Simulation summary

LDA (VWN) run on NaAgGa2S4 in C2/m, at 1 GPa finished: calculated Eg = 0.82 eV
PBE run on BaSrCdAs2 in P3m1 finished: Hill-averaged shear modulus GH = 15.23 GPa, Hill-averaged Young's modulus = 39.48 GPa, C11 = 66.00 GPa, C12 = 32.11 GPa, C13 = 25.11 GPa, C33 = 28.74 GPa
r2SCAN run on TaN in P63/mmc, on the lattice of MoN finished: electronic density of states near the Fermi level (within about 0.2 eV) = 0.191 states/eV per atom
PET-OMat-S (machine-learned potential) run on MnNiP in P-62m, -0.8% biaxial strain in the (11-20) plane finished: average volume per atom = 11.2 A^3/atom
TPSS run on CoRuGeSi in Pmn21 (remark: doubtful: it includes the strain energy of another functional's geometry) finished: formation enthalpy = -0.38 eV/atom
PBE run on Ni3Ga2Sb2 in C2/m, +3% uniaxial strain along [100] finished: average volume per atom = 17.5 A^3/atom
PET-OMat-S (machine-learned potential) run on ZnCo in Pm-3m (remark: without LO-TO splitting) finished: top zone-centre optical mode = 259 cm^-1
vdW-DF-C09 run on Hf2Zr2C3N in R-3m, +1% biaxial strain in the (0001) plane, other dimensions held finished: electronic density of states near the Fermi level (within about 0.2 eV) = 0.146 states/eV per atom
MACE-MPA-0 (machine-learned potential) run on ordered Ge0.25Si0.75 in C2, -4.5% biaxial strain in the (001) plane finished: total energy per atom referenced to zero strain = 33.35 meV atom⁻¹, average in-plane normal stress (+ tensile, − compressive) = -5.370 GPa
PBE run on PbSrHf2O6 in Amm2 finished: lowest optical-branch frequency at the BZ center (negative for an imaginary mode) = -36.09 cm^-1
PBEsol run on GaPN2O in Cm, -1.5% biaxial strain in the (001) plane finished: maximum distance from P to its first-shell neighbors = 1.655 Å, out-of-plane strain ε⊥ for the (001) orientation = 0.508 %
LDA+U run on grattarolaite (Fe3PO7), +1.2% biaxial strain in the (0001) plane (remark: not the ground state; doubtful) finished: effective mass of electrons = 2.62 m_0